[PET-MAD-S 1.6 (machine-learned potential)] TaNb2C3 [#155], uniaxial [0001] strain of -1.5% (remark: without LO-TO splitting): highest optical phonon frequency at Γ = 577 cm-1
[MACE-MPA-0 (machine-learned potential)] ZrWSn2Se4S4 [#12], (100) biaxial strain, ε = -0.75%: mean atomic volume = 25.0 Å³ per atom
[PBEsol] Co4BC [#97]: calculated density = 8.669 g/cm³, average nearest-neighbor distance = 2.081 Å, a-axis lattice constant = 4.823 Å, lattice parameter c = 4.258 Å, mean Co-site bond distance (CN = 4) = 2.081 Å
[PBE+U] Ba4V6MoO16 [#42]: mean atomic volume = 20.4 Å³ per atom
[PBE] rock-salt LaAs [Fm-3m] (remark: doubtful): density of states within about 0.2 eV of the Fermi energy = 0.090 states/eV per atom
[PBE+U] RbNa2CoO3 [#59]: mean atomic volume = 17.3 Å³ per atom
[LDA] Sn2S3Se [#44], uniaxial [100] strain of -2.4% (remark: doubtful): hole effective mass (harmonic mean over directions) = 0.459 mₑ
[PET-OMat-S (machine-learned potential)] MnNiAgGe [#216]: formation energy per atom = 0.10 eV/atom
[PBE] PdFeCo [#107], lattice fixed to that of MnFeCo: mean Fermi speed = 3.003 10⁵ m/s, largest on-site spin moment = 2.399 μ_B, isotropically averaged Drude plasma energy = 6.349 eV, intraband plasma energy for polarisation parallel to the basal plane = 6.698 eV, c-axis unscreened plasma energy = 5.585 eV, ρ × λ (directional average) = 6.447 10⁻¹⁶ Ω m²
[PBEsol] W3MoSi8 [#12], (001) biaxial strain, ε = -1.5%: density of states within about 0.4 eV of the Fermi energy = 0.124 states/eV per atom, strain energy = 10.74 meV per atom, ⟨σ∥⟩ (tension positive) = -8.760 GPa
[r²SCAN] LaScTa2O8 [#8], (001) biaxial strain, ε = +1.5%: calculated band gap Eg = 3.81 eV
[MACE-MPA-0 (machine-learned potential)] CrTi6C4Al [P-6m2]: mean atomic volume = 12.5 Å³ per atom